When Ru(CH$_2$CHCHCH$_2$)(CO)$_2$* dissociation into Ru(CH$_2$CHCHCH$_2$)(CO)* and CO* on Ru(0001) is calculated with harmonic transition-state theory on optB88-vdW//rev-vdW-DF2 (remark: the same calculation in rev-vdW-DF2 missed its lab check on barriers), the log10 k$_{fwd}$ (s⁻¹) at 200 °C is 9.1, the log10 k$_{fwd}$ (s⁻¹) at 300 °C is 9.8, the log10 k$_{fwd}$ (s⁻¹) at 400 °C is 10.3 and the log10 of the reverse rate constant in s⁻¹ at 300 °C, per site at unit coverages is 5.9.

When the decomposition of surface-bound SiH$_3$Cl to surface-bound SiH$_3$ and chlorine adatom on Mo(110) is calculated with harmonic transition-state theory on RPBE//rev-vdW-DF2 (remark: it probably has a faster way to split; the saddle is mainly another motion than the bond's breaking), the log10 k$_{fwd}$ (s⁻¹) at 200 °C is 8.2, the log10 k$_{fwd}$ (s⁻¹) at 300 °C is 8.9, the log10 k$_{fwd}$ (s⁻¹) at 400 °C is 9.4, the log10 of the reverse rate constant in s⁻¹ at 300 °C, per site at unit coverages is 2.6 and the log10 of the reaction probability per gas-surface collision at 300 °C is 0.0.